tetragonal Hf2NbAl (P4/mmm), neutral Hf vacancy (V_Hf), 32-atom simulation cell; EV93; DOS within ~0.4 eV of EF 1.001 states/eV per atom
monoclinic NbWS3Se (P2_1/m), freestanding sheet, 1L; rVV10; computed E_gap 0.0 eV